DFT results

Within HSE06 hybrid DFT, the (100) surface of monoclinic CdC₄N₂H₄Cl₂ (C2/m, No. 12) (17.3 Å film) is found to have an E_vac − E_CBM of 3.48 eV.

The (100) surface of MgTe (P42/mnm) (11.6 Å film) was studied in TASK, where its E_vac − E_CBM equals 2.22 eV.

A sheet of Sb6Se4Te5 (C2/m) (2 layers) was studied in r²SCAN+D3(BJ), where its E_vac − E_CBM equals 4.59 eV.

Within vdW-DF-cx, the (010) surface of monoclinic Bi1 La3 N1 P1 (P2₁/m, No. 11) (4.3 Å film) is found to have an E_vac − E_CBM of 2.42 eV.

Within r2SCAN meta-GGA, the (100) surface of monoclinic Cu1 O2 Rb1 (C2/c, No. 15) (15.9 Å film) is found to have an E_vac − E_CBM of 4.35 eV.

The (001) surface of tetragonal Ge1 O6 Ti2 (P4₂/mnm, No. 136) (13.2 Å film) was studied in HISS, where its E_vac − E_CBM equals 3.64 eV.

Within r2SCAN meta-GGA, the (11-20) surface of InGa4AsSb4 (R3m) (4.3 Å film) is found to have an E_vac − E_CBM of 3.80 eV.

The (010) surface of monoclinic Mg1 Rb2 Se4 Zn2 (C2/m, No. 12) (6.0 Å film) was studied in HSE06 hybrid DFT, where its E_vac − E_CBM equals 2.61 eV.